CdPdAu6 [I4/mmm], at 6 GPa
functional: rVV10
electronic density of states near the Fermi level (within about 0.2 eV): 0.315 states/eV per atom

Hf2CO [P4/nmm]
functional: DFT-LDA
electronic density of states near the Fermi level (within about 0.2 eV): 0.317 states/eV per atom

HfSiC2 [P6_3mc]
functional: r2SCAN meta-GGA
V/N: 13 Å³ per atom

ordered MgS0.25Se0.75 [Amm2]
functional: HSE06 hybrid DFT
V/N: 25 Å³ per atom

CuBTeSe [Cc]
functional: r2SCAN meta-GGA
electron band mass: 0.43 m0

Ni4Ga4SiGe [C2/m]
functional: DFT-LDA
V/N: 13 Å³ per atom

SnSbTe3 [P21/m], on the lattice of GeSbTe3
functional: HSE12+SOC
remark: doubtful
electronic density of states near the Fermi level (within about 0.2 eV): 0.340 states/eV per atom

Sn7STe6 [R-3m]
functional: MACE-MPA-0 (machine-learned potential)
V/N: 32 Å³ per atom

K2HSCl [P2_1/m]
functional: DFT (PBEsol)
V/N: 26 Å³ per atom

Rb5CuO2Te [P4/mmm]
functional: DFT (PBEsol)
single-crystal elastic constant C33: 45.07 GPa
single-crystal elastic constant C44: 6.09 GPa
νH: 0.314
longitudinal wave speed cL in a polycrystal: 3.035 km/s
isotropic aggregate VS: 1.579 km/s
Debye temperature from elastic wave velocities: 165.9 K

Mn2CSb [P63/mmc], on the lattice of Nb2CSb
functional: r2SCAN meta-GGA
mean NN distance: 2.383 Å
mean distance d_avg of the 3 nearest atoms from the Mn site: 2.189 Å

HfZrNbTe6 [P3m1]
functional: BEEF-vdW
electronic density of states near the Fermi level (within about 0.2 eV): 0.478 states/eV per atom